Computed values

Calculations on ScPtAl2 (space group P4/mmm) with r2SCAN (remark: the magnetic order is undecided) yield a magnetic moment per atom of 0.00 μB per atom.
With r2SCAN+U, we obtain for Mg3MnFe4Mo4O16 (space group C2/m) a shear modulus of 67 GPa and a tensile modulus of 178 GPa.
Calculations on YMnSiO5 (space group C2/c) with r2SCAN yield a magnetic moment per atom of 0.00 μB per atom.
With r2SCAN, we obtain for MgNi3Fe5Cr3O16 (space group Cm) a crystal density of 5.20 g/cc, a signed distance to the hull of all other phases (positive above) of 3 meV atom⁻¹ and an E_coh of 5.29 eV/atom.
With r2SCAN, we obtain for TiRu2O6 (space group P4_2/mnm) a formation energy from the elements of -1.86 eV/atom.
With r2SCAN, we obtain for a divanadium phosphide(2 1 0) slab (space group Pnma) a surface energy γ of 1.87 J m⁻².
With r2SCANh, we obtain for PbTa4O11 (space group P2/c) a magnetic moment per atom of 0.00 μB per atom.
Calculations on cubic perovskite SrCrO3 (space group Pm-3m) (no spin) with r2SCAN yield a crystal density of 5.75 g/cc, an E_coh of 5.30 eV/atom and a total density of states (TDOS) at EF of 0.572 per eV per atom.
With PBEsol, we obtain for Ti2CrPt (space group Fm-3m) a cell volume per atom of 14.2 A^3/atom.
With PBEsol+DMFT at 600 K with a fixed double counting, we obtain for TiW3N4 (space group Pm-3m) a proportion of states on the magnetic ions at the poorer edge of the DMFT band gap, defined as 0 if the gap is absent or set by a broad band of 0.00 %.
Calculations on Ca2YP (space group P4/nmm) with r2SCAN yield a crystal density of 2.49 g/cc, a signed distance to the hull of all other phases (positive above) of 39 meV atom⁻¹, an E_coh of 3.81 eV/atom and a total density of states (TDOS) at EF of 0.63 per eV per atom.
Experiment gives CdTe (F-43m) a formation enthalpy of -100.7 kJ/mol (298.15 K, calorimetry). Calculations on CdTe (space group Im-3) with r2SCAN+rVV10 yield a formation energy from the elements of 0.03 eV/atom.
With r2SCAN, we obtain for Th4ScCoPd14 (space group C2/m) (remark: the magnetic order is undecided) a maximum local magnetic moment of 1.13 μ_B, a μ_0M_s of 0.02 T, an absolute DOS spin polarization at EF of 35 % and an energy of the lowest non-ferromagnetic order relative to the ferromagnetic state of 0.0 meV per magnetic atom.
Calculations on the (01-13) surface of CrSeI (space group P3m1) with r2SCAN+rVV10 (remark: may be polar) yield a surface energy γ of 0.40 J m⁻².
Calculations on Th3Co13B2 (space group P6/mmm) with r2SCAN yield a cell volume per atom of 13.2 A^3/atom.
With r2SCAN+rVV10, we obtain for PdGeAs2 (space group P-3m1) a cell volume per atom of 18.9 A^3/atom.
Calculations on Mg3BeO4 (space group P1) with HSE06 yield a cell volume per atom of 8.8 A^3/atom.
With r2SCAN+rVV10, we obtain for RuAu3P3 (space group Pm) (remark: the magnetic order is undecided) a magnetic moment per atom of 0.00 μB per atom.
With HSE06+D3, we obtain for Cu(OH)Br (space group P2_1/c) a calculated energy gap of 2.47 eV.
Calculations on HfCuAg2 (space group P2_1/m) with r2SCAN (remark: the magnetic order is undecided) yield a magnetic moment per atom of 0.02 μB per atom.
With r2SCAN, we obtain for Mo4RhB4 (space group C2/m) a signed distance to the hull of all other phases (positive above) of 27 meV atom⁻¹.
Calculations on TiNi3Sb4 (space group P3m1) with r2SCAN+rVV10 yield a cell volume per atom of 18.7 A^3/atom.
Calculations on a MoCo(1 1 -2) slab (space group P2_1/m) with PBEsol yield a surface energy γ of 2.91 J m⁻².
With r2SCAN, we obtain for CaNdCo2 (space group R3m) a shear modulus of 18 GPa and a tensile modulus of 47 GPa.